DFT results

Within DFT (LDA), ReSTe (space group P-6m2) (remark: doubtful: it includes the strain energy of another functional's geometry) is found to have a formation energy per atom of -0.10 eV/atom.

La2PbTiO6 (space group R-3) was studied in DFT-PBE, where its formation energy per atom equals -2.82 eV/atom.

Within PET-OMat-S (machine-learned potential), FeRh2Pd (space group P4mm) is found to have a formation energy per atom of 0.00 eV/atom.

Within PET-OMat-S (machine-learned potential), MnCoNi2 (space group Pmm2) is found to have a formation energy per atom of -0.05 eV/atom.

RuCo2PtAl4 (space group Cmmm) was studied in DFT (LDA) (remark: doubtful: it includes the strain energy of another functional's geometry), where its formation energy per atom equals -0.77 eV/atom.

Within DFT-PBE, zinc silicon nitride (space group P3m1) is found to have a formation energy per atom of -0.45 eV/atom.

InAl5N6 (space group Cm) was studied in DFT-PBE (remark: doubtful: it includes the strain energy of another functional's geometry), where its formation energy per atom equals -1.10 eV/atom.

In4AlP2Sb3 (space group R3m) was studied in DFT-PBE (remark: doubtful: it includes the strain energy of another functional's geometry), where its formation energy per atom equals -0.10 eV/atom.

Within RPBE, ScAlN2 (space group I41/amd) is found to have a formation energy per atom of -1.48 eV/atom.

ZrIrCo5Ge6 (space group Cmm2) was studied in PET-OMat-S (machine-learned potential), where its formation energy per atom equals -0.33 eV/atom.

InGaPAs (space group R3m) was studied in DFT-PBE, where its formation energy per atom equals -0.25 eV/atom.

Pt2Ni3Cu5 (space group C2/m) was studied in DFT-PBE, where its formation energy per atom equals -0.09 eV/atom.

Within DFT-PBEsol, manganese(II) sulfide (space group Cmc21) is found to have a formation energy per atom of -0.55 eV/atom. When MnS (α, Fm-3m) is measured, the formation enthalpy is -51.2 kcal/mol, or -1.11 eV/atom (298 K).

Cd2HgF6 (space group C2/c) was studied in DFT-PBEsol, where its formation energy per atom equals -1.92 eV/atom.

Within DFT-PBE, TaNbC2 (space group Imm2) (remark: doubtful: it includes the strain energy of another functional's geometry) is found to have a formation energy per atom of -0.21 eV/atom.

Within DFT-PBE, Mg3CdZn2S6 (space group P3m1) (remark: doubtful: it includes the strain energy of another functional's geometry) is found to have a formation energy per atom of -1.08 eV/atom.

Within vdW-DF-cx, CdZnSc4O8 (space group F-43m) is found to have a formation energy per atom of -3.14 eV/atom.

Within DFT (LDA), InGaS2 (space group P-6m2) is found to have a formation energy per atom of -0.65 eV/atom.

Within DFT-PBE, CsLiCuF4 (space group P4/mmm) is found to have a formation energy per atom of -2.18 eV/atom.

K2CuBiCl6 (space group Fm-3m) was studied in DFT-PBEsol, where its formation energy per atom equals -1.30 eV/atom.

Pb2TiRuO6 (space group P4/mmm) was studied in DFT-PBE, where its formation energy per atom equals -1.62 eV/atom.

KYS2 (space group R-3m) was studied in DFT (LDA), where its formation energy per atom equals -2.05 eV/atom.

Within WC, magnesium oxide (space group F-43m) is found to have a formation energy per atom of -2.67 eV/atom. Experimentally, MgO (Fm-3m) has a formation enthalpy of -601.6 kJ/mol (298 K, microcrystal).

Within DFT-PBE, LaNaOS (space group P4/nmm) is found to have a formation energy per atom of -2.27 eV/atom.